First-principles data

* HfTa$_{3}$C$_{2}$ (P$\bar{3}$m1, #164), Nb dopant on a Hf site, 1 of 6 replaced: r2SCAN lattice constant a 6.281 Å, lattice constant c 5.014 Å, mean distance from the doped site to its 3 nearest neighbours 2.215 Å, change in volume per atom -0.634 %
* ScTiGe4, (010) film, about 9 Å thick (on the ordered crystal's own axes), with Lu for the outermost Sc: PBEsol mean distance to the nearest neighbour 2.628 Å, height between the outermost atoms 7.788 Å, distance from a replaced site to the nearest atom of the rest of the film 2.786 Å
* InAlSe2 (Cc): PBEsol lattice constant a 9.688 Å, lattice constant b 8.696 Å, lattice constant c 6.432 Å
* TaSe$_{3}$ (P2$_{1}$/m, #11), Mg dopant on a Ta site (site 2 of 2), 1 of 8 replaced: r2SCAN+rVV10 density of states within about 0.4 eV of the Fermi level 0.245 states/eV per atom